[DD-RSH-CAM] rhombohedral Bi2Te3 (R-3m, #166), tantalum interstitial defect: shortest Ta–Te bond length, q = +4 = 2.81 Å, shortest Ta–Te bond length, q = +3 = 2.83 Å, shortest Ta–Te bond length, q = +2 = 2.83 Å, shortest Ta–Te bond length, q = +1 = 2.78 Å